compound; symmetry; system; functional; remark; result
diamond cubic Si; Fd-3m; Sn on Si's site next to interstitial N, net spin 0 μB at charge +1 and 1 μB at charge 0; r²SCAN + one-dimensional multiphonon theory with HSE06 coupling; "from an extrapolated curve; other routes probably dominate; such values missed their lab check badly, and real capture can be far faster"; direct multiphonon capture cross-section at 300 K (electron capture at charge +1) 2e-17 cm²
BN; No. 216; H interstitial defect (H_i), net spin 1 μB at charge 0 and 0 μB at charge -1, in a metastable form at charge 0; HSE06 + one-dimensional multiphonon theory; "from an extrapolated curve; other routes probably dominate; such values missed their lab check badly, and real capture can be far faster"; "direct multiphonon capture cross-section at 300 K (hole capture at charge -1) 1e-18 cm²; direct multiphonon capture cross-section at 150 K (hole capture at charge -1) 1.8e-18 cm²; direct multiphonon capture cross-section at 450 K (hole capture at charge -1) 1e-18 cm²; direct multiphonon capture coefficient at 300 K (hole capture at charge -1) 1.2e-11 cm³/s; activation energy of the capture cross-section near 300 K (hole capture at charge -1) -0.01 eV"